First-principles data

| Formula | Symmetry | System | Method | Remark | Result |
|---|---|---|---|---|---|
| B1 Ta1(100) surface | Cmcm, #63 | slab thickness = 9.8 Å | DFT-LDA | doubtful: it includes the strain energy of another functional's geometry | surface energy 4.56 J/m² |
| Ag1 La1 S1 Sr1 Te2 | Cmcm, #63 | - | DFT (r2SCAN) | - | mean electron effective mass 0.61 electron masses |
| Ag1 Se2 Y1 | P-3m1, #164 | - | MACE-MPA-0+D3(BJ) (machine-learned potential) | - | volume 23.4 Å³ per atom |
| Ca3 N2(100) surface | C2/m, #12 | slab thickness = 4.9 Å | DFT (r2SCAN) | - | electron affinity 2.25 eV |
| Al4 O7 Sr1 | C2/c, #15 | Na-on-Sr substitution, substituted fraction x = 1/4 | r2SCAN+D3(BJ) | - | net spin moment of the cell 1 μB; largest spin moment on one atom 0.520 μB |
| Ag1 I3 Pb1 | Cmc2_1, #36 | - | rev-vdW-DF2 | - | formation energy -0.70 eV per atom |
| Ge1 Sb1 Te3 | - | S-on-Te substitution (next to 1 Ge and 2 Sb) in a sheet, doped with 8.33% sulfur | DFT (r2SCAN) | - | density of states within about 0.4 eV of the Fermi level 0.477 states/eV per atom |
| Ca1 Co4 Sn6 | - | thin film exposing the (001) face, roughly 9 angstroms thick, using the ordered phase's crystallographic axes | DFT-LDA | - | work function 4.85 eV |
| perovskite CdSnO3 | - | - | SevenNet-0 (machine-learned potential) | - | volume 12.7 Å³ per atom |
| Ir7Rh3 | C2/m | (010) surface, 7.6 Å film | HSE03 | - | density of states within about 0.2 eV of the Fermi level 1.381 states/eV per atom |
| As4 Ga4 S1 Zn1 | R3m, #160 | - | MACE-MPA-0 (machine-learned potential) | - | bulk modulus 66 GPa |
| Ti4CoAg | P4/mmm | (110) surface, 8.3 Å film | hybrid DFT (HSE06) | - | density of states within about 0.2 eV of the Fermi level 0.466 states/eV per atom; spin polarisation near the Fermi level 4.96 %; largest spin moment on one atom 1.733 μB |